α-PbF2
functional: r²SCAN shifted to the HSE06 gap with spin–orbit coupling
refractive index in the long-wavelength limit: 1.89
high-frequency dielectric constant: 3.59
refractive index at a wavelength of 589 nm: 1.94
long-wavelength birefringence: 0.017
birefringence at 589 nm: 0.019
V-number: 30
measured: refractive index 1.847 (at 589 nm, 9-coordinate polymorph); PbF2 (phase not stated): electronic permittivity 3.08

triclinic C5H12MgN2O9 (P-1, #2)
functional: r²SCAN+rVV10 shifted to the HSE06 gap
refractive index in the long-wavelength limit: 1.65
high-frequency dielectric constant: 2.72
refractive index at a wavelength of 589 nm: 1.69
long-wavelength birefringence: 0.345
birefringence at 589 nm: 0.400
V-number: 22

CdI2-type CoO2
functional: r²SCAN+U+rVV10 shifted to the HSE06 gap
refractive index in the long-wavelength limit: 2.85
high-frequency dielectric constant: 8.12
refractive index at a wavelength of 589 nm: 3.20
long-wavelength birefringence: 0.691
birefringence at 589 nm: 0.871
direct absorption onset at α = 1 μm⁻¹: 2.71 eV

monoclinic BaCo(PO4)2 (C2/m, #12)
functional: r²SCAN+U shifted to the HSE06 gap
refractive index in the long-wavelength limit: 2.07
high-frequency dielectric constant: 4.27
refractive index at a wavelength of 589 nm: 2.34
long-wavelength birefringence: 0.211
birefringence at 589 nm: 0.532
direct absorption onset at α = 1 μm⁻¹: 2.43 eV

monoclinic PbCPH6Cl3 (Pm, #6)
functional: r²SCAN shifted to the HSE06 gap with spin–orbit coupling
refractive index in the long-wavelength limit: 1.99
high-frequency dielectric constant: 3.97
refractive index at a wavelength of 589 nm: 2.18
long-wavelength birefringence: 0.073
birefringence at 589 nm: 0.109
direct absorption onset at α = 1 μm⁻¹: 2.09 eV

Fr2CeAgCl6 (Fm-3m)
functional: r²SCAN+U shifted to the HSE06 gap
refractive index in the long-wavelength limit: 1.67
high-frequency dielectric constant: 2.78
refractive index at a wavelength of 589 nm: 1.69
V-number: 56
direct absorption onset at α = 1 μm⁻¹: 5.90 eV
calculated onset energy in excess of the band gap E_g: 1.19 eV

monoclinic RaBe(PO4)F (Cc, #9)
functional: r²SCAN shifted to the HSE06 gap
refractive index in the long-wavelength limit: 1.65
high-frequency dielectric constant: 2.71
refractive index at a wavelength of 589 nm: 1.66
long-wavelength birefringence: 0.008
birefringence at 589 nm: 0.009
V-number: 86

TlLaS2 (R-3m)
functional: r²SCAN+rVV10 shifted to the HSE06 gap
refractive index in the long-wavelength limit: 2.53
high-frequency dielectric constant: 6.39
refractive index at a wavelength of 589 nm: 2.70
long-wavelength birefringence: 0.001
birefringence at 589 nm: 0.002
V-number: 11

monoclinic Ba2BiV3O11 (P21/c, #14)
functional: r²SCAN shifted to the HSE06 gap
refractive index in the long-wavelength limit: 2.04
high-frequency dielectric constant: 4.17
refractive index at a wavelength of 589 nm: 2.10
long-wavelength birefringence: 0.069
birefringence at 589 nm: 0.080
V-number: 24

Cs2H4TeO6 (C2/c)
functional: r²SCAN+rVV10 shifted to the HSE06 gap
refractive index in the long-wavelength limit: 1.63
high-frequency dielectric constant: 2.65
refractive index at a wavelength of 589 nm: 1.64
long-wavelength birefringence: 0.014
birefringence at 589 nm: 0.013
V-number: 54

tetragonal Tl2UOF5 (I4mm, #107)
functional: r²SCAN+rVV10 shifted to the HSE06 gap
refractive index in the long-wavelength limit: 1.76
high-frequency dielectric constant: 3.09
refractive index at a wavelength of 589 nm: 1.78
long-wavelength birefringence: 0.062
birefringence at 589 nm: 0.065
V-number: 43

Sr4Mg3F14 (P-62m)
functional: r²SCAN shifted to the HSE06 gap
refractive index in the long-wavelength limit: 1.45
high-frequency dielectric constant: 2.11
refractive index at a wavelength of 589 nm: 1.46
long-wavelength birefringence: 0.005
birefringence at 589 nm: 0.005
V-number: 110

tetragonal BaCdPF (P4/nmm, #129)
functional: r²SCAN shifted to the HSE06 gap
refractive index in the long-wavelength limit: 2.61
high-frequency dielectric constant: 6.79
refractive index at a wavelength of 589 nm: 2.91
long-wavelength birefringence: 0.168
birefringence at 589 nm: 0.299
direct absorption onset at α = 1 μm⁻¹: 2.41 eV

TcICl3 (Cc)
functional: r²SCAN+rVV10 shifted to the HSE06 gap
refractive index in the long-wavelength limit: 2.43
high-frequency dielectric constant: 5.89
refractive index at a wavelength of 589 nm: 3.02
long-wavelength birefringence: 0.271
birefringence at 589 nm: 0.521
direct absorption onset at α = 1 μm⁻¹: 1.93 eV

tetragonal BaCu2Se2 (I4/mmm, #139)
functional: r²SCAN shifted to the HSE06 gap
refractive index in the long-wavelength limit: 2.92
high-frequency dielectric constant: 8.54
refractive index at a wavelength of 589 nm: 3.26
long-wavelength birefringence: 0.015
birefringence at 589 nm: 0.661
direct absorption onset at α = 1 μm⁻¹: 1.24 eV

rhombohedral Ba8RhP3Cl4 (R-3m, #166)
functional: r²SCAN+rVV10 shifted to the HSE06 gap
refractive index in the long-wavelength limit: 2.53
high-frequency dielectric constant: 6.38
refractive index at a wavelength of 589 nm: 3.54
long-wavelength birefringence: 0.082
birefringence at 589 nm: 0.295
direct absorption onset at α = 1 μm⁻¹: 2.02 eV